First-principles data

Calculations on Mg diffusion along the Σ9 (114)[1-10] symmetric tilt grain boundary in bcc Mo with RPBE (remark: the same calculation in r2SCAN missed its lab check; may depend on the cell's width) yield an activation energy including any defect formation (along [1-10]) of 2.91 eV, an activation energy in the easiest direction minus the bulk's of -0.95 eV and an activation energy in the easiest direction minus the bulk's, plus the segregation energy of -2.02 eV. Calculations on the reaction Ir(CH2CHCHCH2)(Cp)* + O* → Ir(CH2CHCCH2)(Cp)* + OH* on Ir(211) precovered with 7.7 O per nm² (1.82 nm² cell) with RPBE//rev-vdW-DF2 (remark: the clean surface's cell may differ in width) yield an energy of the transition state less that on the clean surface, both relative to the gas of 3.39 eV. Calculations on the reaction GaCl(g) → GaCl* (adsorption of a growth species) on clean AlAs(001)-c(4×4)β (1.28 nm² cell) with HSE06-D3(BJ)//r2SCAN+rVV10 (remark: a bond of the slab itself opens; its k-points omit Γ, so the gap may be too wide) yield a computed gap of the thin slab with its surface states (before adsorption) of 1.64 eV, a highest occupied level of the slab (before adsorption, relative to vacuum) of -5.56 eV, a lowest unoccupied level of the slab (before adsorption, relative to vacuum) of -3.92 eV, a computed gap of the thin slab with its surface states (with the molecule adsorbed) of 1.14 eV, a highest occupied level of the slab (with the molecule adsorbed, relative to vacuum) of -5.58 eV and a lowest unoccupied level of the slab (with the molecule adsorbed, relative to vacuum) of -4.44 eV. With r2SCAN meta-GGA, we obtain for an O atom (bonded to 3 Ga; 2.96 Å from the defect) at an O vacancy (charge +2; the missing O was bonded to 1 In and 2 Ga; nearest metals Ga at 2.2 Å, Ga at 2.4 Å, Ga at 2.8 Å, Ga at 2.8 Å and In at 2.9 Å) in amorphous InGaO_x (In/Ga = 1/5) (remark: such values missed their lab check; a learned potential made the glass) a quadrupole coupling C_Q of ¹⁷O of 4.25 MHz and a field-gradient asymmetry η of 0.25. With r2SCAN ΔSCF on r2SCAN+rVV10 geometries, we obtain for a surface Ru atom (bonded to H and 9 Ru; level with the adsorbate-free surface's top heavy atom) beside intact adsorbed Mo(NtBu)2(NMe2)2 on adsorbate-free Ru(0001) (coverage 0.63 per nm²) (remark: its lab check passed, but had no case like this; partly dissociated, with a bond stretched by over 18%) a core-level Ru 3d5/2 binding energy (from the Fermi level, calibrated to one measured line) of 279.64 eV, a core-level Ru 3d5/2 binding-energy shift (relative to the substrate's own line) of -0.35 eV, an initial-state part of the Ru 3d5/2 shift (relative to the substrate's own line) of -0.29 eV and a final-state (screening) part of the Ru 3d5/2 shift (relative to the substrate's own line) of -0.06 eV. Calculations on an O atom (in C10H14IrO4; bonded to C and Ir; one of 3 alike) of the adsorbed product of the step O-H* + Ir(acac)3 → O-Ir(acac)2* + Hacac on hydroxylated (-111) surface of monoclinic HfO2 with 2.3 terminal and 2.3 bridging OH groups per nm² (coverage 0.76 per nm²) with r2SCAN on r2SCAN+rVV10 geometries (remark: the product may have lower forms) yield a Bader charge of O (ground state) of -1.09 e, a Bader charge of O (with the core hole, counting its charge) of -0.69 e, an adsorbate's gain of Bader electrons with the core hole (which overstates the charge transfer) of 0.21 and a range of the initial-state O 1s shifts over the like atoms (highest less lowest) of 0.19 eV. Calculations on a Zn atom (neighbours O at 1.91, 1.96 and 2.07 Å; H at 1.60 Å; nearest metal Zn at 2.82 Å; 1.6 Å from the defect) at an O vacancy with one H 2.3 Å away (charge -1; as H on metal; the missing O was bonded to 1 In and 3 Zn; the metals nearest to the vacant site are In at 1.5 Å, Zn at 1.7 Å, Zn at 1.9 Å, Zn at 2.4 Å and Zn at 3.4 Å) in amorphous InZnO_x (In/Zn = 1/1) with HSE06 on r2SCAN geometries (remark: such values missed their lab check; a learned potential made the glass; it may ionize in a larger cell; metals trap two of the electrons, and in HSE06 such forms are almost never as stable as charge +1; the sign means little, as η is near 1) yield a quadrupole coupling C_Q of ⁶⁷Zn of 23.4 MHz and a field-gradient asymmetry η of 0.93. Calculations on gaseous SnOBr2 (name: dibromooxotin) with binary-encounter-Bethe (BEB) theory on G0W0 levels//ωB97X-D3(BJ) (remark: this method missed its lab check) yield a peak total electron-impact ionization cross section of 13.5 Å². With r2SCAN ΔSCF on r2SCAN+rVV10 geometries, we obtain for a surface O atom (bonded to Si, and to C of the adsorbate; 1.3 Å below the adsorbate-free surface's top heavy atom) beside reacted CO (turned into C2H3O (with CH3 from the slab, on O)) on SiO2(101) (α-cristobalite, 4.9 OCH3 nm⁻²) (coverage 0.61 per nm²) (remark: its lab check passed, but had no case like this; other products may be lower) a core-level O 1s binding energy (from the vacuum level of the adsorbate-free surface, calibrated to one measured line) of 537.57 eV, a core-level O 1s binding-energy shift (relative to the substrate's own line) of 0.72 eV, an initial-state part of the O 1s shift (relative to the substrate's own line) of 0.72 eV and a final-state (screening) part of the O 1s shift (relative to the substrate's own line) of 0.00 eV. Calculations on gas-phase electron-impact dissociative ionization of AlCl2(hmds) to AlCl2⁺ + hmds, with 2 electrons outgoing (hmds: bis(trimethylsilyl)amido) with PBE0-D3(BJ)//ωB97X-D3(BJ) (remark: not checked against measurements) yield a thermochemical threshold energy at 0 K of 12.64 eV. With r2SCAN meta-GGA, we obtain for the silicon–vacancy complex (Si_In–V_P) in zinc-blende InP (in its lowest form at each charge) a relaxation volume (charge 0) of -27.0 Å³, a slope of the formation energy with tensile biaxial strain in the (001) plane (charge 0, minimum over orientations) of 72 meV/%, a slope of the formation energy with tensile biaxial strain in the (001) plane (charge 0, maximum over orientations) of 169 meV/%, a slope of the formation energy with tensile strain under uniaxial stress along [110] (charge 0, minimum over orientations) of -4 meV/% and a slope of the formation energy with tensile strain under uniaxial stress along [110] (charge 0, maximum over orientations) of 152 meV/%. With rev-vdW-DF2, we obtain for the reaction Ni(Me-amd)2(g) + 1/3 Si3H8(g) → NiSi(s) + 2 CH3NC(CH3)NCH2(g) + 7/3 H2(g) (Me-amd: N,N'-dimethylacetamidinate) (remark: this method missed its lab check, putting depositions too far uphill) an electronic reaction energy of 0.58 eV, a reaction free energy with each gas at 1 bar (200 °C) of -1.62 eV, a reaction free energy with each gas at 1 bar (300 °C) of -2.00 eV and a reaction free energy with each gas at 1 bar (400 °C) of -2.38 eV. With r2SCAN+rVV10 on r2SCAN geometries, we obtain for an extra Ru atom in amorphous As2Se3 (charge +1, Fermi level at mid-gap, mean over cells' lowest sites) (remark: not checked against measurements; a learned potential made the glass; the guest binds to a flaw of the glass in some cells) a solution energy (against bulk Ru) of 0.07 eV and a solution energy (against a free Ru atom) of -6.60 eV. Calculations on silver on a lattice site in cubic diamond (C) (charge -1, spin 1, about C3v symmetry, nucleus: C with 3 C at 1.47 to 1.50 Å and 1 Ag at 1.90 Å, 1.9 Å from the atom with the most spin, mean of 3 alike) with PBEsol on HSE06 geometries yield an isotropic ¹³C hyperfine coupling a of 15.4 MHz, an axial ¹³C hyperfine coupling b (A∥ = a + 2b) of 19.5 MHz and a net spin on the atom (in its Voronoi cell) of 0.317 electrons. With LAK on r2SCAN geometries, we obtain for an O atom (bonded to 4 Zn; 3.63 Å from the defect) at an O vacancy holding two H (charge 0; as two H on metals; the missing O was bonded to 4 Zn; nearest metals Zn at 1.6 Å, Zn at 1.8 Å, Zn at 2.3 Å, Zn at 2.6 Å and Zn at 3.4 Å) in amorphous GaZnO_x (Ga/Zn = 1/2) (remark: such values missed their lab check; a learned potential made the glass) a quadrupole coupling C_Q of ¹⁷O of 2.85 MHz. With RPBE//rev-vdW-DF2, we obtain for N transfer from adsorbed CH2N to the Mo/Si-terminated tetragonal MoSi2(110) surface to give CH2* and N* an activation barrier from the adsorbed reactant of 1.42 eV. With r2SCAN on HSE06 geometries, we obtain for the magnesium–magnesium complex (Mg_Al–Mg_Al) in alpha-Al2O3 (R-3c) (charge +1, spin 3/2, about C1 symmetry, nucleus: O with 4 Al at 1.87 to 2.03 Å, 3.84 Å from the atom with the most spin) (remark: the ground state is unsure; in a test radical the isotropic part was over 25% off the all-electron value) an isotropic ¹⁷O hyperfine coupling a of -4.18 MHz and an axial ¹⁷O hyperfine coupling b (A∥ = a + 2b) of -5.24 MHz. Calculations on an In atom (bonded to 6 O at 2.15 to 2.41 Å) in amorphous mixed oxide of indium, gallium and zinc in the atomic proportions 2:1:2 (defect-free, quenched sample 7) with r2SCAN with semicore states (remark: such values missed their lab check, which had only other elements; a learned potential made the glass; the sign means little, as η is near 1) yield a quadrupole coupling C_Q of ¹¹⁵In of -181 MHz. Calculations on an O atom (bonded to 1 In, 2 Ga and 1 Zn; 2.85 Å from the defect) at an O vacancy holding one H (charge -1; as H on metal; the missing O was bonded to 2 In, 1 Ga and 1 Zn; nearest metals In at 1.8 Å, Zn at 1.9 Å, Ga at 2.3 Å, In at 2.6 Å and Zn at 3.0 Å) in amorphous form of InGaZnO4 with r2SCAN meta-GGA (remark: not checked against measurements; a learned potential made the glass; it may ionize in a larger cell; metals trap two of the electrons, and in HSE06 such forms are almost never as stable as charge +1; without the cell's charged background, about 0.2 eV higher per unit of positive charge; with the core hole its sign may differ) yield an initial-state O 1s binding-energy shift (relative to its element's mean in the defect-free film) of 0.05 eV and an initial-state O 1s binding-energy shift (relative to the same atom without the defect) of 0.15 eV. With rev-vdW-DF2 on r2SCAN+rVV10 geometries, we obtain for the reaction Al-O + H2 → Al-H + H-O of one molecule with one Al-O bond in amorphous LaAlO3 network (at one 1.76 Å bond picked for a low transition state, with the attacked Al bonded to 4 O, and the leaving O to 1 Al and 3 La at angles of 84°, 123° and 131° to the bond) (remark: not checked against measurements; a learned potential made the glass; other bonds change too; the search is unsure in glasses with a metal) an energy of the molecule beside the bond before it reacts (relative to the free gas and the empty glass) of 0.26 eV. With r2SCAN meta-GGA, we obtain for O_i migration in Ta5N6 (P6_3/mcm) (at the highest saddle for diffusion in three dimensions, O next to 3 Ta and 4 N, host N displaced off the lattice sites) (remark: the real crystal is probably full of vacancies, unlike this ideal one) a Bader charge of O of -1.16 e and a Bader volume of O of 8.4 Å³. With HISS, we obtain for V_O–H complex near the a-La2O3/a-SiO2 interface (0.3 Å into the amorphous SiO2 from interface 1) (remark: one site in one model; a metastable level in HSE06; the same calculation in HSE06 missed its lab check) a transition level above valence band of amorphous La2O3 (+1/0) of 4.98 eV. Calculations on aqueous-phase [Sb(C6H4O7)(H2O)2]− (roughly square pyramidal, singlet, ligand bound by 1 alcohol O and 2 carboxyl O; ligand, in any protonation state: citrate) with ωB97M-V/SMD//B3LYP-D4 with no outer waters yield a HOMO energy of -9.572 eV, a LUMO energy (may be a diffuse state) of 0.734 eV, a continuum solvation energy of -391.6 kJ/mol and a dipole moment (about the center of mass) of 21.52 D. Calculations on an In atom (bonded to 5 O and 1 H; to 6 O without the defect; 1.96 Å from the defect) at an O vacancy holding one H (charge +1; as H on metal; the missing O was bonded to 1 In, 2 Ga and 1 Zn; nearest metals Ga at 1.8 Å, In at 2.0 Å, Ga at 2.6 Å, Zn at 3.1 Å and Ga at 3.2 Å) in amorphous In-Ga-Zn oxide (In:Ga:Zn = 3:2:1) with HSE06 on r2SCAN geometries (remark: such values missed their lab check, which had only other elements; a learned potential made the glass) yield a quadrupole coupling C_Q of ¹¹⁵In of 208 MHz.